Simulation summary

Compound & Space group & System & Method & Remark & Result \\
\hline
O-adsorbed Al(111) (θ = 10.9 O/nm², initially adsorbate-free surface) & - & 0.83 nm² cell & r²SCAN+rVV10 & this method missed its lab check on level shifts & work function 4.54 eV; change in work function from the unmodified surface 0.35 eV \\
H3PO4-mediated Si–N bond hydrolysis in Si(NH2)3–NHCH3 (SiCN cluster model) in water & - & 3 further explicit waters, etchant at 1 mol/L, associative path & r²SCAN-D4/SMD//B3LYP-D4 & this method missed its lab check; the change with temperature is unreliable; probably overstates the barrier, as another protonated group would leave first; another path, with a much lower barrier, may be taken instead; ωB97M-V's Si-N barriers are far below those from measured etch rates & log10 of the Eyring rate per bond in s⁻¹ (80 °C, 1 mol/L of etchant) 6.3; log10 of the Eyring rate per bond in s⁻¹ (160 °C, 1 mol/L of etchant) 7.7 \\
Ni_Hf point defect in suspended monolayer 1T-HfS2 & - & - & rev-vdW-DF2 & - & most stable charge with Fermi level in mid gap 0.00 e \\
Si (Fd-3m) with Bi on 1.85% of the Si sites (9.2×10²⁰ cm⁻³) & - & periodic array of neutral dopants, at the undoped r2SCAN lattice, no spin-orbit coupling & LAK on r²SCAN geometries & not checked against measurements & band velocity relative to the undoped band's (corrected for the array's band folding, at the Fermi surface) 0.98; spectral weight kept by the unfolded band (at the Fermi surface) 92 %; share of the band on Bi (at the Fermi surface) 6.1 %; share of the band on the replaced atom before doping (at the Fermi surface) 1.9 % \\
4H-SiC & P63mc & interstitial Ag, net spin 0 μB at charge +1 and 1 μB at charge 0 & DFT-HSE06 & one charge is never the lowest (negative U); such energies were too low in their lab check & vertical photoionization energy (electron release from charge 0) 1.59 eV; vertical emission energy if radiative (hole capture at charge 0) 1.55 eV \\
Pd3Bi2S2 & I213 & r2SCAN structure & r²SCAN + Boltzmann transport with a constant mean free path & this method missed its lab check & apparent carrier density from the size of the mean Hall coefficient at 295 K 1.29 ×10²² cm⁻³; Hall mobility at 295 K per nm of mean free path 1.64 cm²/(V s) \\
amorphous InGaZnO_x (In/Ga/Zn molar ratio 1/3/2) & - & O atom (neighbours Ga at 1.85 Å (which has 4 O), Zn at 1.90 Å (4 O), Ga at 2.09 Å (5 O); 3.48 Å from the defect) at an O vacancy (charge +2; the missing O was bonded to 3 Ga; nearest metals Ga at 1.7 Å, Ga at 1.9 Å, Zn at 3.1 Å, Zn at 3.3 Å and Ga at 3.4 Å), 1 eV broadening, energy scale calibrated to ZnO's measured peak & r²SCAN with a full core hole & such values missed their lab check; a learned potential made the glass; includes a lasting rearrangement of the glass & onset of the O K-edge absorption (where the cross-section reaches 0.25 Mb) 531.98 eV; centroid of the O K-edge absorption (over 528 to 548 eV) 538.63 eV; peak energy of the O K-edge absorption (1st of 3 peaks) 533.9 eV; peak energy of the O K-edge absorption (2nd of 3 peaks) 537.4 eV; peak energy of the O K-edge absorption (3rd of 3 peaks) 542.9 eV \\
a-SiO2 (4.1 OH/nm²) & - & reaction O-H* + HfCp(NMe2)3 → O-Hf(C5H5)(NMe2)2* + HNMe2 (HfCp(NMe2)3 = (cyclopentadienyl)tris(dimethylamido)hafnium) at a full inhibitor layer of benzotriazole (bound by benzotriazole + OH* → C6H4N3* + H2O; 2.1 per nm²), 1.45 nm² cell & rev-vdW-DF2//r²SCAN+rVV10 & not checked against measurements; one patch of a glass that a learned potential made; the slab has a lower form & reaction energy (from the separated reactants to the adsorbed products) -1.49 eV; reaction energy (from the separated reactants to the separated products) -1.19 eV \\
reaction Cu(P(CH3)3)(acac)(g) + 34 Al(CH3)2Cl(g) → CuAl2(s) + 15 AlH(CH3)2(g) + 17 Al(CH3)Cl2(g) + P(CH3)3(g) + CH2CCHCCH(g) + 3/2 C2H2(g) + 2 CO(g) + 16 CH3(g) & - & acac: acetylacetonate & RPBE//rev-vdW-DF2 & this method missed its lab check, putting depositions too far uphill & electronic reaction energy 47.54 eV; reaction free energy with each gas at 1 bar (200 °C) 31.93 eV; reaction free energy with each gas at 1 bar (300 °C) 29.42 eV; reaction free energy with each gas at 1 bar (400 °C) 26.88 eV \\
(100) face of MgO with no preadsorbed species & - & etch step NF3(g) → F (on 1 Mg) + NF2 (on 3 Mg and 1 O) (NF3 breaking its N-F bond), 1.41 nm² cell & transition-state theory on rev-vdW-DF2//r²SCAN+rVV10 & not checked against measurements & log10 of the rate of crossing the barrier in s⁻¹ (from the gas at 1 Torr, per free site, 25 °C) -8.9; log10 of the rate of crossing the barrier in s⁻¹ (from the gas at 1 Torr, per free site, 250 °C) -4.1; log10 of the rate of crossing the barrier in s⁻¹ (from the gas at 1 Torr, per free site, 600 °C) -1.3; log10 of the rate constant of crossing the barrier in s⁻¹ (from the adsorbed state, 25 °C) -1.0; log10 of the rate constant of crossing the barrier in s⁻¹ (from the adsorbed state, 250 °C) 5.0 \\
gas-phase dissociative electron attachment e⁻ + Zn(NEt2) → Zn + NEt2⁻ & - & - & CCSD(T)//ωB97X-D3(BJ) & not checked against measurements & thermochemical threshold energy at 0 K -0.09 eV \\
peroxide defect formed by hole self-trapping (charge state +2) in amorphous In-Ga-Zn-O (In:Ga:Zn = 4:2:3) & - & on atoms within a few Å of an O site at the top of the valence band, originally bonded to Zn at 1.90 Å, In at 2.04 Å, In at 2.17 Å & HISS & a learned potential made the glass; not checked against measurements, and a related check on crystals missed; a single hole may be bound too weakly; one site in one model & effective correlation energy U -0.87 eV \\
a-TiO2 (4.1 OH/nm²) & - & reaction Ru(tmm)(CO)3 → Ru(tmm)(CO)2* + CO (Ru(tmm)(CO)3 = tricarbonyl(trimethylenemethane)ruthenium) at a full inhibitor layer of acetic acid (bound by AcOH + OH* → C2H3O2* + H2O; 4.1 per nm²), 1.46 nm² cell, gas at 10 Pa & transition-state theory on rev-vdW-DF2//r²SCAN+rVV10 & not checked against measurements; an unconfirmed saddle; one patch of a glass that a learned potential made; with estimated vibrations & Arrhenius activation energy of the reaction from the adsorbed state (250 °C) 1.93 eV; log10 of the rate constant of the reaction from the adsorbed state in s⁻¹ (250 °C) -5.8; log10 of the reverse rate constant in s⁻¹ (250 °C) 8.6; log10 of the reaction probability per collision (250 °C) -17.9 \\
amorphous InGaZnO_x (In/Ga/Zn molar ratio 1/1/2) & - & O atom (bonded to 1 In, 1 Ga and 2 Zn at 1.87 to 2.27 Å), defect-free, quenched sample 1 & HSE06 on r²SCAN geometries & such values missed their lab check; a learned potential made the glass & quadrupole coupling C_Q of ¹⁷O -2.51 MHz \\
the reaction cyclo[C(CH3)(SiH)CHCHCHCH]* → (MeCp)* + SiH* on Si-terminated PtSi(011) (axes b < a < c) & - & - & optB88-vdW//rev-vdW-DF2 & not checked against measurements & reaction energy (each species adsorbed separately) 0.15 eV \\
wurtzite-type AlN containing Si at 18.8% of cation sites and charge-balancing cation vacancies at 6.25% of cation sites & - & stress-free, one quasi-random Al36Si9N48 cell & DFT-HSE06 & the same calculation in r2SCAN+rVV10 missed its lab check & optical permittivity perpendicular to c 4.11; optical permittivity along c 4.27 \\
Al(CH3)2Br* → Al(CH3)2* + Br* on the Al-terminated Al3Ti(110) surface & - & - & r²SCAN+rVV10//rev-vdW-DF2 & the same calculation in rev-vdW-DF2 missed its lab check; an adsorbate has partly split; only an estimate, as no saddle converged; the top lies below the separated reactants or products & activation barrier from the adsorbed reactant -0.14 eV \\
clean a-HfO2 surface & - & tetrakis(dimethylamido)hafnium adsorbed, 1.19 nm² cell, gas at 10 Pa & transition-state theory on r²SCAN+rVV10 & one patch of a glass that a learned potential made; the adsorbed molecule has a nearly broken bond & log10 of the equilibrium fractional coverage by the intact molecule, ignoring reactions (250 °C) 0.0 \\
the reaction Co(iPr-amd)2* + H* → Co(iPr-amd)* + HiPr-amd* on Co/Si-terminated CoSi(100) & - & HiPr-amd: N,N'-diisopropylacetamidine, iPr-amd: N,N'-diisopropylacetamidinate & harmonic transition-state theory on r²SCAN+rVV10//rev-vdW-DF2 & the same calculation in rev-vdW-DF2 missed its lab check on barriers; the energy of spin polarization is rev-vdW-DF2's; close to its periodic image, so may depend on the cell's size; the barrier may be far too high, as the path may not begin at the reactant's lowest pose; the slab's lower magnetic state isn't used & log10 of the forward rate constant in s⁻¹ (200 °C, per site at unit coverages) -0.8; log10 of the forward rate constant in s⁻¹ (300 °C, per site at unit coverages) 1.6; log10 of the forward rate constant in s⁻¹ (400 °C, per site at unit coverages) 3.3; log10 of the backward rate constant in s⁻¹ (300 °C, per site at unit coverages) -3.3 \\
polar orthorhombic (Pca21) Hf0.5Zr0.5O2 with Gd on 6.25% of the cation sites and F on 3.12% of the anion sites & - & stress-free, one quasi-random Hf15Zr15Gd2O62F2 cell, uniform polarization reversal with oxygen crossing the cation planes, through Pbcm & HSE06 on r²SCAN+rVV10 geometries & 4f levels left out & computed band gap (at the transition state) 5.68 eV \\
Ge(001)-(2×1)-H surface & - & reaction SiHSiH3(g) + H* → SiH2(SiH3)* (insertion in a surface bond) at a surface Ge atom, 2.56 nm² cell & ωB97M-V//r²SCAN+rVV10 with a CCSD(T) cluster correction & not checked against measurements; a structure isn't fully relaxed & reaction energy (from the separated reactants to the product) -3.01 eV \\
MoCl3/Mo5Si3(110) (Si-terminated) & - & - & optB88-vdW//rev-vdW-DF2 & the same calculation in rev-vdW-DF2 missed its lab check & adsorption energy (negative if bound) -4.79 eV; formation energy (against Mo(s), HCl(g) and H2(g)) -4.00 eV \\
β-Ga2O3 & - & C_O-F_O pair, charge -1, on the O site with 4 Ga at 1.87 to 2.07 Å and the O site with 3 Ga at 1.84 to 1.94 Å & DFT-r2SCAN & - & Bader charge of O (mean over 2 atoms 3.7 Å from the defect's centre) -1.29 e; Bader charge of O (mean over 2 atoms 3.8 Å from the defect's centre) -1.30 e; Bader charge of O (mean over 2 atoms 3.9 Å from the defect's centre) -1.31 e; Bader charge of O (one atom 4.3 Å from the defect's centre) -1.31 e \\
InTaSe2 & P-6m2 & r2SCAN structure & LAK & the lattice has imaginary phonons at 295 K in one or more functionals & product ρλ of resistivity and mean free path (constant mean free path, along a) 18.4 ×10⁻¹⁶ Ω m²; product ρλ of resistivity and mean free path (constant mean free path, along c) 36.1 ×10⁻¹⁶ Ω m²; product ρλ of resistivity and mean free path (constant mean free path, from the conductivity's mean over directions) 22.0 ×10⁻¹⁶ Ω m² \\
gas-phase ion-pair formation e⁻ + APTES → CH3CH2OSi(O)(OCH2CH3)CH2CH2CH2NH2⁺ (rearranged) + C2H5⁻ + e⁻ & - & parent molecule: (3-aminopropyl)triethoxysilane & PBE0-D3(BJ)//ωB97X-D3(BJ) & not checked against measurements & thermochemical threshold energy at 0 K 8.28 eV \\
unsupported 5-cation-layer Hf0.5Zr0.5O2 (111) slab cleaved from the monoclinic P21/c phase & - & Hf and Zr in alternate planes, with 1 NH3 taken up on each face per 49 Å² cell & one-shot HSE06 on r²SCAN+rVV10 orbitals and geometries & not checked against measurements; sensitive to the arrangement of H; the k-mesh can miss a band edge & electron affinity (from the bulk band edge, mean of both faces) 1.38 eV \\
glassy In2O3 & - & O atom (bonded to 4 In; 3.68 Å from the defect) at an O vacancy (charge 0; the missing O was bonded to 3 In; nearest metals In at 1.7 Å, In at 2.1 Å, In at 2.3 Å, In at 3.3 Å and In at 4.0 Å) & DFT-r2SCAN & such values missed their lab check; a learned potential made the glass; the structure isn't a minimum in HSE06; it may ionize in a larger cell & quadrupole coupling C_Q of ¹⁷O 4.52 MHz; field-gradient asymmetry η 0.53 \\
an O vacancy near the interface of monoclinic HfO2(001) on amorphous SiO2 & - & 0.2 Å into the monoclinic HfO2 from interface 1, total charge +2, reaction: H in the O vacancy + H on a nearby anion → the vacancy + H2 & HISS + transition-state theory with a kT/h prefactor & one path at one site in one model; the bonds that change differ from those named; may include a change elsewhere in the stack; more than one step, with one saddle converged; not checked against measurements & log10 of the zero-point-corrected forward rate per second (at 125 °C) -20.1; log10 of the zero-point-corrected forward rate per second (at 400 °C) -6.4; log10 of the zero-point-corrected reverse rate per second (at 125 °C) -42.8; log10 of the zero-point-corrected reverse rate per second (at 400 °C) -19.8 \\
amorphous InGaZnO4 (cooled at 270 K/ps) & - & O atom (bonded to 1 Ga and 3 Zn; 2.84 Å from the defect) at an O vacancy holding one H (charge -1; as H on metal; the missing O was bonded to 2 In and 2 Zn; nearest metals Zn at 1.7 Å, Zn at 1.9 Å, In at 2.7 Å, In at 2.7 Å and Ga at 3.2 Å) & HSE06 on r²SCAN geometries & such values missed their lab check; a learned potential made the glass; metals trap two of the electrons, and in HSE06 such forms are almost never as stable as charge +1; includes a lasting rearrangement of the glass; the sign means little, as η is near 1 & quadrupole coupling C_Q of ¹⁷O 3.16 MHz \\
aqueous conversion of [Co(C6H4O2)(H2O)4] (octahedral, quartet, ligand bound by 2 phenolic O) to [Co(C6H4O2)(H2O)3] (trigonal bipyramidal, quartet, ligand bound by 2 phenolic O) & - & balanced by liquid water; ligand, in any protonation state: catecholate & r²SCAN-D4/SMD//B3LYP-D4 with no outer waters & not checked against measurements & standard Gibbs energy change at 25 °C 0.7 kJ/mol \\
polar orthorhombic (Pca21) Hf0.5Zr0.5O2 with Ge on 6.25% of the cation sites & - & (001) film at -3% biaxial strain, one quasi-random Hf15Zr15Ge2O64 cell, uniform polarization reversal through the tetragonal structure & DFT (LDA) & not checked against measurements & switching barrier 63.8 meV per formula unit; energy of the reversed state relative to the start, with the dopants left in place 9.5 meV per formula unit; spontaneous polarization (half the charge switched along c) 59.8 μC/cm² \\
Mo(110) (clean surface) & - & reaction Ru(EtCp)2 → C14H17Ru* + H* (by C-H scission; Ru(EtCp)2 = bis(ethylcyclopentadienyl)ruthenium) at a full inhibitor layer of trimethoxy(propyl)silane (bound by Si(nPr)(OMe)3 → SiC5H13O2* + CH2O* + ½ H2; 2.0 per nm²), less one molecule per cell,, 1.54 nm² cell, gas at 10 Pa & transition-state theory on optB88-vdW//r²SCAN+rVV10 & not checked against measurements; with estimated vibrations & Arrhenius activation energy of the reaction from the adsorbed state (250 °C) 0.09 eV; log10 of the rate constant of the reaction from the adsorbed state in s⁻¹ (250 °C) 12.2; log10 of the reverse rate constant in s⁻¹ (250 °C) 2.2; log10 of the reaction probability per collision (250 °C) 0.0 \\